Calculated properties

Sc3ZrO5N (I212121) by r2SCAN+rVV10 -> density 4.38 g/cm3, energy above the convex hull of competing phases 21 meV/atom, cohesive energy per atom 7.30 eV/atom
InMnAs (#129) by DFT-r2SCAN -> density 5.67 g/cm3, cohesive energy per atom 3.04 eV/atom, density of states at the Fermi level 0.16 per eV per atom